DFT results

NaH4N3C3O4 (P-1), +2% uniaxial strain along [001], other dimensions held by PBE+D3(BJ) -> energy relative to the unstrained cell 0.908 meV/atom, uniaxial stress, positive in tension 1.893 GPa
Ti2MgS4 (Fd-3m), at 9 GPa by PBEsol -> lattice constant a 9.916 Å, density 3.383 g/cm³, mean distance to the nearest neighbour 2.320 Å, mean distance from the Mg site to its 4 nearest neighbours 2.288 Å
SnGe3O8 (Cmmm), -4.5% uniaxial strain along [001], other dimensions held by PBE -> static dielectric constant 15.0
NbAl12 (Im-3) by revTPSS -> volume 16.9 Å³/atom
In5PAs4 (I-4m2) by PET-OMat-S (machine-learned potential) -> volume 29.0 Å³/atom
Pb2Sn2S3Se (R3m), +3.6% shear strain between [0001] and [1-100] by r2SCAN -> calculated band gap 0.39 eV
RuNbN2 (P4/mmm), at 12 GPa by PET-MAD-S 1.6 (machine-learned potential) -> volume 9.9 Å³/atom
Sc6InN7 (R-3m) by PBE -> formation energy -1.59 eV/atom
Al3B5N8 (Pm) by PBE+D3(BJ) -> volume 9.7 Å³/atom
Co2TiAg (Pmm2) by MACE-MPA-0 (machine-learned potential) -> volume 14.1 Å³/atom
Fe2Co3Ni3 (P-4m2), -2.4% biaxial strain in the (001) plane by MACE-MPA-0 (machine-learned potential) -> energy relative to the unstrained cell 9.182 meV/atom, mean in-plane stress, positive in tension -5.998 GPa
IrAl2 (I4/mcm), on the lattice of IrCo2 by PBE -> density of states within about 0.4 eV of the Fermi level 0.456 states/eV per atom